Mo<sub>2</sub>Co<sub>3</sub>Si Laves phase by PBEsol → net moment 0.0 μB/atom